Computed values

tetragonal Bi₂PbTl₂ (I4mm, #107)
functional: r²SCAN+rVV10
density: 11.17 g/cm³
energy above competing phases: 60 meV/atom
cohesive energy: 2.56 eV/atom
states at Fermi level: 0.50 per eV per atom

WAs2Te2 (P3m1)
functional: r²SCAN+rVV10
density: 7.52 g/cm³
energy above competing phases: 30 meV/atom
cohesive energy: 3.92 eV/atom

rhombohedral HfTe₂O₆ (R-3, #148)
functional: r²SCAN+rVV10
density: 5.39 g/cm³
energy above competing phases: 116 meV/atom
cohesive energy: 5.13 eV/atom

hexagonal Nb₃PaO₁₀ (P6mm, #183)
functional: r²SCAN+rVV10
density: 5.89 g/cm³
energy above competing phases: 68 meV/atom
cohesive energy: 7.08 eV/atom

α-LiFeO2-type InLiO₂
functional: r2SCAN meta-GGA
density: 5.86 g/cm³
energy above competing phases: -42 meV/atom
cohesive energy: 4.36 eV/atom

MgZn4InAlO8 (R3m)
functional: r2SCAN meta-GGA
density: 5.34 g/cm³
energy above competing phases: 31 meV/atom
cohesive energy: 4.53 eV/atom

orthorhombic Al₄CuAs₃TeSe (Imm2, #44)
functional: r2SCAN meta-GGA
density: 4.26 g/cm³
energy above competing phases: 15 meV/atom
cohesive energy: 3.76 eV/atom

hexagonal Zr₂SbN (P6₃/mmc, #194)
functional: r2SCAN meta-GGA
density: 7.55 g/cm³
cohesive energy: 5.91 eV/atom
states at Fermi level: 0.403 per eV per atom

SnI2 (P42/mnm)
functional: r2SCAN meta-GGA
density: 4.64 g/cm³
energy above competing phases: 41 meV/atom
cohesive energy: 2.40 eV/atom
experimental value: SnI2 (C2/m): cohesive energy = 168 kcal/mol, or 2.43 eV per atom (298 K); SnI2 (monoclinic, C2/m): density = 5.28 g/cm³

triclinic RaSiO₃ (P-1, #2)
functional: r2SCAN meta-GGA
density: 5.91 g/cm³
energy above competing phases: 30 meV/atom
cohesive energy: 6.07 eV/atom

monoclinic Pd₂BeS₃ (C2/m, #12)
functional: r2SCAN meta-GGA
density: 4.73 g/cm³
energy above competing phases: 70 meV/atom
cohesive energy: 4.11 eV/atom

hexagonal Cu₂Ca (P6₃/mmc, #194)
functional: r2SCAN meta-GGA
density: 5.39 g/cm³
energy above competing phases: 33 meV/atom
cohesive energy: 3.37 eV/atom
states at Fermi level: 0.45 per eV per atom

hexagonal GaZr₂C (P6₃/mmc, #194)
functional: r2SCAN meta-GGA
density: 6.45 g/cm³
energy above competing phases: 38 meV/atom
cohesive energy: 6.29 eV/atom
states at Fermi level: 0.30 per eV per atom

SrB₃C₃ clathrate
functional: r2SCAN meta-GGA
density: 4.48 g/cm³
energy above competing phases: 391 meV/atom
cohesive energy: 6.14 eV/atom
states at Fermi level: 0.13 per eV per atom

cubic NiMgH₃ (Pm-3m, #221)
functional: DFT (PBEsol)
density: 3.93 g/cm³
energy above competing phases: 11 meV/atom
states at Fermi level: 0.13 per eV per atom

monoclinic GaCa₄LiAs₄ (Cm, #8)
functional: r2SCAN meta-GGA
density: 3.69 g/cm³
energy above competing phases: 30 meV/atom
cohesive energy: 3.60 eV/atom